First-principles data

Within r2SCAN, VFeAs2 (P2_1/m) (wavelength: 633, thickness: 10) is found to have a CIELAB b* of 3, a CIELAB chroma of 3, a solar absorptivity of a planar surface of 49 %, a light transmittance τ_v of a layer of thickness 10 nm under daylight illumination of 26 %, a width of the hyperbolic energy window of 0.00 eV and a difference in %R between polarizations (λ = 633 nm) of 5 points.
Li2PtIn (F-43m) (wavelength: 532, thickness: 10) was studied in PBEsol, where its CIELAB b* equals 20, its CIELAB chroma equals 20, its solar absorptivity of a planar surface equals 23 %, its light transmittance τ_v of a layer of thickness 10 nm under daylight illumination equals 52 %, its width of the hyperbolic energy window equals 0.00 eV and its difference in %R between polarizations (λ = 532 nm) equals 0 points.
Zr3Co8Cu (R3m) (wavelength: 633, thickness: 10) was studied in r2SCAN, where its CIELAB b* equals 0.0, its CIELAB chroma equals 1, its solar absorptivity of a planar surface equals 38 %, its light transmittance τ_v of a layer of thickness 10 nm under daylight illumination equals 18 %, its width of the hyperbolic energy window equals 0.00 eV and its difference in %R between polarizations (λ = 633 nm) equals 1 points.
Within r2SCAN+rVV10, Ni3GeS (Pnma) (wavelength: 633, thickness: 10) is found to have a CIELAB b* of 3, a CIELAB chroma of 4, a solar absorptivity of a planar surface of 44 %, a light transmittance τ_v of a layer of thickness 10 nm under daylight illumination of 26 %, a width of the hyperbolic energy window of 0.00 eV and a difference in %R between polarizations (λ = 633 nm) of 12 points.
Within PBEsol, TbScTe (P4/nmm) (wavelength: 633, thickness: 10) is found to have a CIELAB b* of 11, a CIELAB chroma of 11, a solar absorptivity of a planar surface of 48 %, a light transmittance τ_v of a layer of thickness 10 nm under daylight illumination of 32 %, a width of the hyperbolic energy window of 0.00 eV and a difference in %R between polarizations (λ = 633 nm) of 12 points.
Within r2SCAN, AgAuZn2 (Fm-3m) (wavelength: 633, thickness: 10) is found to have a CIELAB b* of 8, a CIELAB chroma of 25, a solar absorptivity of a planar surface of 17 %, a light transmittance τ_v of a layer of thickness 10 nm under daylight illumination of 52 %, a width of the hyperbolic energy window of 0.00 eV and a difference in %R between polarizations (λ = 633 nm) of 0 points.
V3Fe (Pm-3n) (wavelength: 633, thickness: 10) was studied in PBEsol, where its CIELAB b* equals 3, its CIELAB chroma equals 3, its solar absorptivity of a planar surface equals 31 %, its light transmittance τ_v of a layer of thickness 10 nm under daylight illumination equals 10 %, its width of the hyperbolic energy window equals 0.00 eV and its difference in %R between polarizations (λ = 633 nm) equals 0 points.
Within PBEsol, ZrMo7 (P4/mmm) (wavelength: 633, thickness: 10) is found to have a CIELAB b* of 3, a CIELAB chroma of 3, a solar absorptivity of a planar surface of 31 %, a light transmittance τ_v of a layer of thickness 10 nm under daylight illumination of 12 %, a width of the hyperbolic energy window of 0.00 eV and a difference in %R between polarizations (λ = 633 nm) of 2 points.
Within PBEsol, LaAu3In4 (P4/mmm) (wavelength: 300, thickness: 10) is found to have a CIELAB b* of -2, a CIELAB chroma of 2, a solar absorptivity of a planar surface of 33 %, a light transmittance τ_v of a layer of thickness 10 nm under daylight illumination of 18 %, a width of the hyperbolic energy window of 0.00 eV and a difference in %R between polarizations (λ = 300 nm) of 1 points.
Within PBEsol, V6SiC3 (P2_1/m) (wavelength: 633, thickness: 10) is found to have a CIELAB b* of 4, a CIELAB chroma of 4, a solar absorptivity of a planar surface of 41 %, a light transmittance τ_v of a layer of thickness 10 nm under daylight illumination of 21 %, a width of the hyperbolic energy window of 0.00 eV and a difference in %R between polarizations (λ = 633 nm) of 1 points.